DFT results

Task: estimate the DFT (r2SCAN) result for a Zn atom (bonded to 3 O; to 4 O without the defect; 2.54 Å from the defect) at interstitial H (charge -1; as a hydroxyl; nearest metals Ga at 2.4 Å, In at 2.5 Å, Zn at 2.5 Å, In at 2.8 Å and In at 2.8 Å) in non-crystalline InGaZnO4 formed by cooling at 270 kelvin per picosecond (remark: not checked against measurements; a learned potential made the glass; metals trap two of the electrons, and in HSE06 such forms are almost never as stable as charge +1; includes a lasting rearrangement of the glass; without the cell's charged background, about 0.2 eV higher per unit of positive charge; with the core hole its sign may differ).
Answer: ΔEB(Zn 1s, initial state) with respect to the pristine-film Zn average 0.66 eV and defect-induced initial-state shift in the Zn 1s binding energy of the same atom 0.63 eV

Q: What does DFT (r2SCAN) give for a Zn atom (bonded to 4 O; 3.31 Å from the defect) at an O vacancy holding one H (charge -1; as H on metal; the missing O was bonded to 1 Ga and 2 Zn; nearest metals Zn at 1.6 Å, Zn at 1.7 Å, Zn at 2.1 Å, Zn at 2.2 Å and Zn at 3.3 Å) in amorphous phase of In-Ga-Zn-O with 1:1:4 cation stoichiometry (remark: not checked against measurements; a learned potential made the glass; it may ionize in a larger cell; metals trap two of the electrons, and in HSE06 such forms are almost never as stable as charge +1; includes a lasting rearrangement of the glass; without the cell's charged background, about 0.2 eV higher per unit of positive charge; with the core hole its sign may differ)?
A: The ΔEB(Zn 1s, initial state) with respect to the pristine-film Zn average is -0.01 eV and the defect-induced initial-state shift in the Zn 1s binding energy of the same atom is -0.22 eV.

Q: What does DFT (r2SCAN) give for a Zn atom (bonded to 4 O; 3.42 Å from the defect) at an O vacancy holding one H (charge +1; as H on metal; the missing O was bonded to 2 Ga and 2 Zn; nearest metals Ga at 1.9 Å, Zn at 2.1 Å, Zn at 2.5 Å, Ga at 3.0 Å and Zn at 3.1 Å) in amorphous phase of In-Ga-Zn-O with 1:3:6 cation stoichiometry (remark: not checked against measurements; a learned potential made the glass; without the cell's charged background, about 0.2 eV higher per unit of positive charge; with the core hole its sign may differ)?
A: The ΔEB(Zn 1s, initial state) with respect to the pristine-film Zn average is -0.85 eV and the defect-induced initial-state shift in the Zn 1s binding energy of the same atom is 0.00 eV.

Task: estimate the DFT (r2SCAN) result for a Zn atom (bonded to 4 O; 3.30 Å from the defect) at an O vacancy (charge 0; the missing O was bonded to 3 In and 1 Zn; nearest metals In at 1.5 Å, Zn at 1.8 Å, In at 2.3 Å, In at 2.9 Å and Zn at 3.3 Å) in amorphous In-Ga-Zn oxide (In:Ga:Zn = 5:1:6) (remark: not checked against measurements; a learned potential made the glass; with the core hole its sign may differ).
Answer: ΔEB(Zn 1s, initial state) with respect to the pristine-film Zn average -0.16 eV and defect-induced initial-state shift in the Zn 1s binding energy of the same atom 0.09 eV

Q: What does DFT (r2SCAN) give for a Zn atom (bonded to 5 O; to 4 O without the defect; 2.78 Å from the defect) at interstitial H (charge +1; as a hydroxyl; nearest metals In at 2.5 Å, In at 2.7 Å, In at 2.7 Å, Zn at 2.8 Å and Zn at 2.9 Å) in a-InZnO (In:Zn = 1:1) (remark: not checked against measurements; a learned potential made the glass; includes a lasting rearrangement of the glass; without the cell's charged background, about 0.2 eV higher per unit of positive charge; with the core hole its sign may differ)?
A: The ΔEB(Zn 1s, initial state) with respect to the pristine-film Zn average is -0.26 eV and the defect-induced initial-state shift in the Zn 1s binding energy of the same atom is -0.08 eV.

Q: What does DFT (r2SCAN) give for a Zn atom (bonded to 4 O; 3.13 Å from the defect) at an O vacancy (charge +2; the missing O was bonded to 2 In and 2 Zn; nearest metals Zn at 1.7 Å, In at 2.6 Å, Ga at 3.0 Å, Zn at 3.1 Å and Zn at 3.2 Å) in amorphous phase of In-Ga-Zn-O with 1:1:2 cation stoichiometry (remark: not checked against measurements; a learned potential made the glass; includes a lasting rearrangement of the glass; without the cell's charged background, about 0.2 eV higher per unit of positive charge; with the core hole its sign may differ)?
A: The ΔEB(Zn 1s, initial state) with respect to the pristine-film Zn average is 0.15 eV and the defect-induced initial-state shift in the Zn 1s binding energy of the same atom is -0.04 eV.

Task: estimate the DFT (r2SCAN) result for a Zn atom (bonded to 4 O; 3.93 Å from the defect) at an O vacancy (charge +2; the missing O was bonded to 1 In, 1 Ga and 2 Zn; nearest metals Zn at 2.1 Å, Zn at 2.2 Å, In at 2.4 Å, Ga at 2.5 Å and In at 3.0 Å) in amorphous phase of In-Ga-Zn-O with 2:1:3 cation stoichiometry (remark: not checked against measurements; a learned potential made the glass; without the cell's charged background, about 0.2 eV higher per unit of positive charge; with the core hole its sign may differ).
Answer: ΔEB(Zn 1s, initial state) with respect to the pristine-film Zn average 0.39 eV and defect-induced initial-state shift in the Zn 1s binding energy of the same atom 0.12 eV

Task: estimate the DFT (r2SCAN) result for a Zn atom (neighbours O at 1.86, 1.96, 2.05, 2.21 and 2.31 Å; nearest metal Ga at 2.84 Å) in amorphous In-Ga-Zn oxide (In:Ga:Zn = 1:2:1) (defect-free, quenched sample 1) (remark: not checked against measurements; a learned potential made the glass).
Answer: ΔEB(Zn 1s, initial state) with respect to the pristine-film Zn average -0.13 eV

Task: estimate the DFT (r2SCAN) result for a Zn atom (bonded to 4 O and 1 H; to 5 O without the defect; 1.82 Å from the defect) at an O vacancy holding one H (charge +1; as H on metal; the missing O was bonded to 2 In and 2 Zn; nearest metals Zn at 1.8 Å, Zn at 2.3 Å, In at 2.5 Å, In at 2.6 Å and Zn at 2.8 Å) in amorphous In-Zn oxide (In:Zn = 1:3) (remark: not checked against measurements; a learned potential made the glass; without the cell's charged background, about 0.2 eV higher per unit of positive charge; with the core hole its sign may differ).
Answer: ΔEB(Zn 1s, initial state) with respect to the pristine-film Zn average 0.46 eV and defect-induced initial-state shift in the Zn 1s binding energy of the same atom 0.27 eV

Task: estimate the DFT (r2SCAN) result for a Zn atom (neighbours O at 1.91, 1.99 and 2.03 Å; H at 1.72 Å; nearest metal Ga at 3.12 Å; 1.72 Å from the defect) at an O vacancy holding one H (charge +1; as H on metal; the missing O was bonded to 1 In and 2 Ga; nearest metals Zn at 2.0 Å, In at 2.3 Å, Ga at 2.7 Å, Ga at 3.1 Å and Ga at 3.4 Å) in amorphous phase of In-Ga-Zn-O with 1:4:1 cation stoichiometry (remark: not checked against measurements; a learned potential made the glass; includes a lasting rearrangement of the glass; without the cell's charged background, about 0.2 eV higher per unit of positive charge; with the core hole its sign may differ).
Answer: ΔEB(Zn 1s, initial state) with respect to the pristine-film Zn average 0.44 eV and defect-induced initial-state shift in the Zn 1s binding energy of the same atom -0.02 eV

Q: What does DFT (r2SCAN) give for a Zn atom (bonded to 4 O; 2.41 Å from the defect) at interstitial H (charge -1; as H on metal; nearest metals Ga at 1.6 Å, Zn at 2.4 Å, Ga at 3.0 Å, Ga at 3.2 Å and Zn at 3.3 Å) in a-GaZnO (Ga:Zn = 1:1) (remark: not checked against measurements; a learned potential made the glass; usually not the lowest form at this charge; without the cell's charged background, about 0.2 eV higher per unit of positive charge; with the core hole its sign may differ)?
A: The ΔEB(Zn 1s, initial state) with respect to the pristine-film Zn average is 0.35 eV and the defect-induced initial-state shift in the Zn 1s binding energy of the same atom is -0.07 eV.

Q: What does DFT (r2SCAN) give for a Zn atom (bonded to 6 O; to 5 O without the defect; 3.15 Å from the defect) at an O vacancy holding one H (charge -1; as H on metal; the missing O was bonded to 2 In and 1 Zn; nearest metals In at 1.6 Å, In at 2.1 Å, In at 2.2 Å, Zn at 2.6 Å and Zn at 3.1 Å) in amorphous In-Ga-Zn oxide (In:Ga:Zn = 3:1:1) (remark: not checked against measurements; a learned potential made the glass; it may ionize in a larger cell; metals trap two of the electrons, and in HSE06 such forms are almost never as stable as charge +1; without the cell's charged background, about 0.2 eV higher per unit of positive charge; with the core hole its sign may differ)?
A: The ΔEB(Zn 1s, initial state) with respect to the pristine-film Zn average is -0.23 eV and the defect-induced initial-state shift in the Zn 1s binding energy of the same atom is -0.02 eV.

Task: estimate the DFT (r2SCAN) result for a Zn atom (bonded to 4 O; 3.57 Å from the defect) at interstitial H (charge -1; as H on metal; nearest metals Zn at 1.6 Å, In at 2.1 Å, In at 2.9 Å, In at 3.0 Å and In at 3.1 Å) in amorphous phase of In-Ga-Zn-O with 4:2:3 cation stoichiometry (remark: not checked against measurements; a learned potential made the glass; usually not the lowest form at this charge; without the cell's charged background, about 0.2 eV higher per unit of positive charge; with the core hole its sign may differ).
Answer: ΔEB(Zn 1s, initial state) with respect to the pristine-film Zn average 0.11 eV and defect-induced initial-state shift in the Zn 1s binding energy of the same atom -0.18 eV

Q: What does DFT (r2SCAN) give for a Zn atom (bonded to 4 O; 3.64 Å from the defect) at interstitial H (charge -1; as H on metal; nearest metals Zn at 1.7 Å, In at 2.0 Å, In at 3.0 Å, Zn at 3.1 Å and In at 3.5 Å) in amorphous phase of In-Ga-Zn-O with 5:1:3 cation stoichiometry (remark: not checked against measurements; a learned potential made the glass; usually not the lowest form at this charge; without the cell's charged background, about 0.2 eV higher per unit of positive charge; with the core hole its sign may differ)?
A: The ΔEB(Zn 1s, initial state) with respect to the pristine-film Zn average is 0.08 eV and the defect-induced initial-state shift in the Zn 1s binding energy of the same atom is 0.05 eV.

Q: What does DFT (r2SCAN) give for a Zn atom (bonded to 4 O; 3.56 Å from the defect) at interstitial H (charge +1; as a hydroxyl; nearest metals Ga at 2.4 Å, In at 2.6 Å, In at 2.7 Å, In at 3.0 Å and Ga at 3.3 Å) in amorphous phase of In-Ga-Zn-O with 2:2:1 cation stoichiometry (remark: not checked against measurements; a learned potential made the glass; includes a lasting rearrangement of the glass; without the cell's charged background, about 0.2 eV higher per unit of positive charge; with the core hole its sign may differ)?
A: The ΔEB(Zn 1s, initial state) with respect to the pristine-film Zn average is -0.17 eV and the defect-induced initial-state shift in the Zn 1s binding energy of the same atom is -0.04 eV.

Task: estimate the DFT (r2SCAN) result for a Zn atom (bonded to 5 O; 2.52 Å from the defect) at interstitial H (charge -1; as a hydroxyl; nearest metals Zn at 2.5 Å, In at 2.6 Å, In at 2.8 Å, In at 2.9 Å and In at 2.9 Å) in a-InZnO (In:Zn = 5:1) (remark: not checked against measurements; a learned potential made the glass; it may ionize in a larger cell; metals trap two of the electrons, and in HSE06 such forms are almost never as stable as charge +1; includes a lasting rearrangement of the glass; without the cell's charged background, about 0.2 eV higher per unit of positive charge; with the core hole its sign may differ).
Answer: ΔEB(Zn 1s, initial state) with respect to the pristine-film Zn average 0.04 eV and defect-induced initial-state shift in the Zn 1s binding energy of the same atom -0.36 eV